Computed values

LDA gives GaAlP2 (P3m1) (on the lattice of GaAlAs2) (remark: without LO-TO splitting) a highest Γ-point phonon frequency of 386 1/cm.
MACE-MPA-0 (machine-learned potential) gives ordered Sr0.5Ba0.5H2 (P4/mmm) (remark: without LO-TO splitting) a highest Γ-point phonon frequency of 980 1/cm.
GGA-PBEsol predicts that Al3GaO6 (R3) (at 4 GPa) (remark: without LO-TO splitting) has a highest Γ-point phonon frequency of 735 1/cm.
PET-OMat-S (machine-learned potential) gives TiNbGeSi3 (C222) (remark: without LO-TO splitting) a highest Γ-point phonon frequency of 391 1/cm.